formula  symmetry  case  theory  remark  surface energy γ [J/m2]
ordered Ga$_{0.4}$Al$_{0.6}$As$_{0.8}$Sb$_{0.2}$(11$\bar{2}$0) surface  R3m, no. 160  8.2 Å thick  DFT-r2SCAN  doubtful: it includes the strain energy of another functional's geometry  0.70
gallium aluminum arsenide (Ga$_2$AlAs$_3$)  Imm2, no. 44  (010) surface plane, 18.3 Å thick  DFT-PBE  -  0.55